formula  system  functional  remark  result
H₂PO₄⁻-induced splitting of Al(OH)₂(H₂O)-OAl(OH)₂(H₂O) (Al₂O₃ model cluster) at its Al–O bond under aqueous conditions  3 added explicit waters, c(etchant) = 1 mol/L, via initial addition of the new group to the metal  ωB97M-V/C-PCM//B3LYP-D4  this method missed its lab check; the change with temperature is unreliable; the metal has fewer neighbors than in many solids, so may react far more easily than its film; the metal may hold too few waters; ωB97M-V's barriers on metals are below measured ones; forms with a further bridge, which can be much lower, were left out  log10 of the Eyring rate constant per bond (s⁻¹) at 80 °C and 1 M etchant 7.6; log10 of the Eyring rate constant per bond (s⁻¹) at 160 °C and 1 M etchant 8.6
reaction of H₃PO₄(aq) with the low-k SiOCH model cluster Si(CH₃)(OH)₂-OSiH₃ that cleaves the Si–O bond  microsolvated with 1 extra H2O, 1 mol·L⁻¹ etchant, associative (via adduct)  r2SCAN-D4/SMD//B3LYP-D4  this method missed its lab check; the change with temperature is unreliable  log10 of the Eyring rate constant per bond (s⁻¹) at 80 °C and 1 M etchant -1.6; log10 of the Eyring rate constant per bond (s⁻¹) at 160 °C and 1 M etchant -0.7
Si-C bond-breaking step in the aqueous etch of Si(OSiH₃)₂(OH)-CH₃ (low-k organosilicate glass cluster model) by two HF  extra explicit H2O: 3, etchant: 1 mol/L, preassociated, mechanism: associative  LC-ωPBE-D3(BJ)/SMD//B3LYP-D4  this method missed its lab check; the change with temperature is unreliable  decadic logarithm of the Eyring–Polanyi rate per bond in s⁻¹ at 80 °C with the pre-formed etchant complex at 1 mol dm⁻³ -15.2
H₃O⁺-promoted hydrolysis of the Ge–O bond of the SiGe oxide model cluster Ge(OH)₃-OSiH₃ in water  microsolvated with 1 extra H2O, 1 mol·L⁻¹ etchant, associative (via adduct)  DLPNO-CCSD(T)/CBS//B3LYP-D4 plus ωB97M-V/SMD solvation  this method missed its lab check; the change with temperature is unreliable; with so few waters the barrier may be far off  log10 of the Eyring rate constant per bond (s⁻¹) at 80 °C and 1 M etchant 1.8; log10 of the Eyring rate constant per bond (s⁻¹) at 160 °C and 1 M etchant 2.3
aqueous reaction in which the ClO⁻ anion oxidizes the silicon–germanium bond of the SiGe model cluster Si(GeH₃)₃-GeH₃  3 additional explicit water molecules, 1 M etchant, single-step oxidation  PBE0-D3(BJ)/SMD//B3LYP-D4  this method missed its lab check; the change with temperature is unreliable; only the oxidant's O transfer was searched, and its Cl transfer may be much faster; ωB97M-V's barriers for Ge and SiGe are far above those from measured etch rates  log10 of the Eyring rate constant per bond (s⁻¹) at 80 °C and 1 M etchant 1.2
the aqueous cleavage of the Si-Sb bond of SiF3-SbH2 (a cluster model of antimony-doped silicon) by OH⁻  3 further explicit waters, etchant at 1 mol/L, associative path  PBE0-D3(BJ)/SMD//B3LYP-D4  this method missed its lab check; the change with temperature is unreliable  log10 of the Eyring rate constant per bond (s⁻¹) at 80 °C and 1 M etchant 6.1
Si-N cleavage reaction in the SiN_x wet etch by aqueous HF (model cluster SiF₃-N(SiH₃)₂)  with 2 extra explicit water molecules and 1 M etchant, via an associative route  LC-ωPBE-D3(BJ)/SMD//B3LYP-D4  this method missed its lab check; the change with temperature is unreliable; ωB97M-V's Si-N barriers are far below those from measured etch rates  log10 of the Eyring rate constant per bond (s⁻¹) at 80 °C and 1 M etchant 6.2
aqueous cleavage of the Zn-O bond of Zn(OH)(H2O)2-OSn(OH)3 (a cluster model of an oxide of In, Ga, Zn or Sn, such as IGZO or ITO) by water  3 extra explicit H2O, pure water, hydrolysis reaction  ωB97M-V/C-PCM//B3LYP-D4  this method missed its lab check; the change with temperature is unreliable; the metal has fewer neighbors than in many solids, so may react far more easily than its film; the metal may hold too few waters; ωB97M-V's barriers on metals are below measured ones; forms with a further bridge, which can be much lower, were left out  base-10 logarithm of the per-bond Eyring rate (s⁻¹) in neat water at 80 °C 7.1; base-10 logarithm of the per-bond Eyring rate (s⁻¹) in neat water at 160 °C 8.3
aqueous reaction Zn(OH)(H₂O)₂-OZn(OH)(H₂O)₂ + H₃PO₄ (Zn-O scission, cluster model of In, Ga, Zn or Sn oxide, e.g. IGZO, ITO)  3 added explicit waters, c(etchant) = 1 mol/L, via initial addition of the new group to the metal  ωB97M-V/C-PCM//B3LYP-D4  this method missed its lab check; the change with temperature is unreliable; the metal has fewer neighbors than in many solids, so may react far more easily than its film; the metal may hold too few waters; ωB97M-V's barriers on metals are below measured ones; forms with a further bridge, which can be much lower, were left out  log10 of the Eyring rate constant per bond (s⁻¹) at 80 °C and 1 M etchant 8.4; log10 of the Eyring rate constant per bond (s⁻¹) at 160 °C and 1 M etchant 9.3
hydrolysis of Si(OH)₃–OSiH₃ (a cluster mimicking SiO₂) at the Si–O bond promoted by H₃PO₄(aq)  with 3 extra explicit water molecules and 1 M etchant, via an associative route  ωB97M-V/SMD//B3LYP-D4  this method missed its lab check  log10 of the Eyring rate constant per bond (s⁻¹) at 25 °C and 1 M etchant -1.7; decimal logarithm of the second-order Eyring rate coefficient per bond in dm³ mol⁻¹ s⁻¹ at 25 °C and infinite dilution -1.7
aqueous-phase oxidation of SiF₃-CH₂SiH₃ at its Si-C bond by ethaneperoxoic acid (cluster model of either SiC or SiCO)  stepwise oxidative pathway, 1 M etchant, 3 added explicit waters  ωB97M-V/C-PCM//B3LYP-D4  this method missed its lab check; the change with temperature is unreliable; probably too high, as this functional overestimates saddles with a long O-O bond  log10 of the Eyring rate constant per bond (s⁻¹) at 80 °C and 1 M etchant -10.7
the aqueous oxidation of the Si-Si bond of Si(OH)3-Si(OH)3 (a cluster model of silicon) by H2O2  3 further explicit waters, etchant at 1 mol/L, multistep oxidation  r2SCAN-D4/SMD//B3LYP-D4  this method missed its lab check; the change with temperature is unreliable  log10 of the Eyring rate constant per bond (s⁻¹) at 80 °C and 1 M etchant 2.3